Computed values

* BPSG (Si₂₈B₆P₄O₇₅ model, Si:B:P = 14:3:2), reaction B-O + H2S → B-SH + H-O of one molecule with one B-O bond, one typical site, d(B–O) = 1.35 Å, ∠B–O–Si = 142°, attacked B coordination 3 O, leaving O coordination 1 B + 1 Si: transition-state theory on r2SCAN+rVV10 (remark: not checked against measurements; the glass is a bond-switching model; no tunnelling or back reaction) log₁₀ A (pre-exponential factor A in s⁻¹, with zero-point correction, 25 °C) 13.3, log10(k/s⁻¹) at 400 °C, with the molecule already next to the bond -2.3, log10 per-bond rate (s⁻¹, equilibrated with 1 bar of gas, 400 °C) -9.4, log₁₀ A (pre-exponential factor A in s⁻¹, with zero-point correction, 400 °C) 12.6, log10(k/s⁻¹) at 900 °C, with the molecule already next to the bond 3.8, log10 per-bond rate (s⁻¹, equilibrated with 1 bar of gas, 900 °C) -3.2